Computed values

- zincblende GaN with 4.17% Yb cation substitution, stress-free, one quasi-random Ga46Yb2N48 cell: r2SCAN+rVV10 (remark: not checked against measurements) lattice constant a 4.516 angstrom
- VSi2 (P6222): r²SCAN a 4.532 angstrom, cell length c 6.327 angstrom [expt.: a = 4.562 Å (hexagonal)]
- perovskite BaTiO3 with 1 Ga for Ti and 1 F for O in 8 formula units, lowest arrangement found, stress-free, space group Cm, pseudocubic axes a ≤ b ≤ c: LDA (remark: not checked against measurements) a 3.921 angstrom, lattice constant b 3.921 angstrom, unit-cell dimension c 4.003 angstrom, unit-cell volume per formula unit (V/Z) 61.54 Å³, avg. ∠M–X–M (X = anion linking MX₆ octahedra) 175.8 °
- B-substituted Al0.67Sc0.33N in the layered hexagonal phase, kept flat, with B at 16.7% cation-site occupancy, clamped to the wurtzite phase's (0001) plane at -1% biaxial strain, one quasi-random Al24Sc16B8N48 cell: GGA-PBEsol (remark: not checked against measurements) lattice constant a 3.190 angstrom, cell length c 4.747 angstrom
- Sc5Rh2In4 (Pbam, #55), axes c < a < b: r²SCAN a 7.672 angstrom, lattice constant b 17.568 angstrom, cell length c 3.341 angstrom
- AlN (wurtzite), Zn content 25% and Sn content 25% of cation sites, stress-free, one quasi-random Al24Zn12Sn12N48 cell: HSE06 (remark: not checked against measurements) lattice constant a 3.241 angstrom, cell length c 5.220 angstrom
- zinc blende AlN with B on 8.33% of the cation sites and Lu on 8.33% of the cation sites, stress-free, one quasi-random Al40B4Lu4N48 cell: LDA (remark: not checked against measurements) lattice constant a 4.340 angstrom
- Cd-substituted ZnO in the layered hexagonal phase, kept flat, with Cd at 25% cation-site occupancy, stress-free, one quasi-random Zn36Cd12O48 cell: GGA-PBEsol (remark: not checked against measurements) lattice constant a 3.509 angstrom, cell length c 4.584 angstrom
- wurtzite AlN with Ca on 4.17% of the cation sites and Ta on 2.08% of the cation sites, stress-free, one quasi-random Al45Ca2TaN48 cell: r2SCAN+rVV10 (remark: not checked against measurements) lattice constant a 3.140 angstrom, cell length c 5.006 angstrom
- Sc-doped polar orthorhombic Hf0.5Zr0.5O2 (Pca2₁) with Sc on 12.5% of cation sites and charge-compensating vacancies on 3.12% of O sites, (001) film at -2% biaxial strain, one quasi-random Hf14Zr14Sc4O62 cell: GGA-PBEsol (remark: not checked against measurements; the polar phase is strongly distorted) lattice constant a 5.105 angstrom, b 4.937 angstrom, cell length c 5.136 angstrom
- GaN (wurtzite), Li content 4.17% and Nb content 4.17% of cation sites, stress-free, one quasi-random Ga44Li2Nb2N48 cell: r2SCAN+rVV10 (remark: not checked against measurements) lattice constant a 3.193 angstrom, cell length c 5.178 angstrom
- GaN (wurtzite), Ca content 25% and Si content 25% of cation sites, stress-free, one quasi-random Ga24Ca12Si12N48 cell: LDA (remark: not checked against measurements) lattice constant a 3.250 angstrom, cell length c 5.133 angstrom
- B-substituted Al0.67Sc0.33N in the layered hexagonal phase, kept flat, with B at 8.33% cation-site occupancy, clamped to the wurtzite phase's (0001) plane at -1% biaxial strain, one quasi-random Al28Sc16B4N48 cell: LDA (remark: not checked against measurements) lattice constant a 3.197 angstrom, cell length c 4.557 angstrom
- beta-La: r²SCAN (remark: the structure isn't fully relaxed; the lattice has imaginary phonons at 295 K in one or more functionals) a 5.291 angstrom [expt.: a = 5.303 Å (β, fcc, above 310 C)]
- polar orthorhombic (Pca21) Hf0.25Zr0.75O2 with Sc on 6.25% of the cation sites and compensating vacancies on 1.56% of the O sites, stress-free, one quasi-random Zr23Hf7Sc2O63 cell: GGA-PBEsol (remark: not checked against measurements) lattice constant a 5.241 angstrom, b 5.042 angstrom, cell length c 5.074 angstrom
- layered hexagonal AlN co-doped with 4.17 cat% Mg and 2.08 cat% V, held flat, stress-free, one quasi-random Al45Mg2VN48 cell: LDA (remark: not checked against measurements) lattice constant a 3.286 angstrom, cell length c 4.113 angstrom